Calculated properties

When AuSn2In [P4/mmm] is calculated with GGA-PBEsol, the θ_D^el is 100.9 K.
When potassium tellurate [I4/mmm] is calculated with GGA-PBEsol, the θ_D^el is 419.1 K.
When HgSbAs [R3m] is calculated with GGA-PBEsol, the θ_D^el is 141.0 K.
When Al5AsSb4 [Imm2] is calculated with PET-MAD-S 1.6 (machine-learned potential), the θ_D^el is 292.6 K.
When SrPbAlNbO6 [F-43m] is calculated with GGA-PBEsol, the θ_D^el is 552.5 K.
When CaLaZnSbO6 [Cm] is calculated with r²SCAN, the θ_D^el is 428.4 K.
We ran GGA-PBEsol on VRu2Zn [P4/mmm] and found that its θ_D^el is 428.6 K.
When HgGa4P4S [R3m] is calculated with GGA-PBEsol, the θ_D^el is 355.0 K.
When VRuNi2 [P4/mmm] is calculated with SOGGA, the θ_D^el is 545.4 K.
We ran GGA-PBEsol on Pt4SiGe3 [Cm] and found that its θ_D^el is 226.5 K.
When In2Ga2AsBi3 [Pmm2] is calculated with GGA-PBEsol, the θ_D^el is 168.2 K.
We ran GGA-PBEsol on Mg4CdS5 [R3m] and found that its θ_D^el is 305.8 K.
We ran GGA-PBEsol on LaBiAl2O6 [R3] and found that its θ_D^el is 556.0 K.
We ran GGA-PBEsol on WRuNi2 [P4/mmm] and found that its θ_D^el is 461.1 K.
When Hf2Pd2LiAg [Amm2] is calculated with GGA-PBEsol, the θ_D^el is 276.7 K.
We ran HISS on HgMg5S4Te2 [R3] and found that its θ_D^el is 246.6 K.
When SrMgOTe [P63mc] is calculated with HSE, the θ_D^el is 272.1 K.
We ran HISS+SOC on CdInAlTe4 [I-4] and found that its θ_D^el is 177.8 K.
When Ba2CaSnSe2S2 [P2/m] is calculated with PET-MAD-S 1.6 (machine-learned potential), the θ_D^el is 266.5 K.
We ran rigid-ion Morse (force field) on Mg2SnSiO6 [R3] and found that its θ_D^el is 608.1 K.
When Nb2Mo4IrPt [Pm] is calculated with GGA-PBEsol, the θ_D^el is 378.7 K.
We ran GGA-PBEsol on K2RbTlI4 [P2/m] and found that its θ_D^el is 113.2 K.
When orthorhombic copper germanium selenide is calculated with GGA-PBEsol, the θ_D^el is 264.8 K. In the lab, it shows a Debye temperature of 168 K.
When HgZn4S5 [I-4] is calculated with GGA-PBEsol, the θ_D^el is 296.9 K.